DFT results

CHCOH* → CCOH* + H* on Ru(10-11) | harmonic transition-state theory on rev-vdW-DF2 (remark: this method missed its lab check on barriers) | log10 kf(200 °C) in s⁻¹ 7.3 | log10 kf(300 °C) in s⁻¹ 8.4 | log10 kf(400 °C) in s⁻¹ 9.1 | log10 of the reverse rate constant in s⁻¹ at 300 °C, per site at unit coverages 5.9 | log10 of the reactive uptake coefficient per gas-surface collision at T = 300 °C 0.0
breakdown of Mo(CO)2 already adsorbed on molybdenum (111) into Mo(CO)* and CO* | harmonic transition-state theory on optB88-vdW//rev-vdW-DF2 (remark: the same calculation in rev-vdW-DF2 missed its lab check on barriers; the saddle has no imaginary mode on a rigid slab) | log10 kf(200 °C) in s⁻¹ 9.7 | log10 kf(300 °C) in s⁻¹ 10.4 | log10 kf(400 °C) in s⁻¹ 10.9 | log10 of the reverse rate constant in s⁻¹ at 300 °C, per site at unit coverages 10.5
reaction RhCl* + H* → Rh* + HCl* on Rh(211) | harmonic transition-state theory on RPBE//rev-vdW-DF2 (remark: freeing the products takes more than this barrier; only an estimate, as no saddle converged; a reactant or product has no intact minimum) | lg(kf/s⁻¹) at 200 °C, site-normalised, unit coverages -3.8 | lg(kf/s⁻¹) at 300 °C, site-normalised, unit coverages -0.7 | lg(kf/s⁻¹) at 400 °C, site-normalised, unit coverages 1.5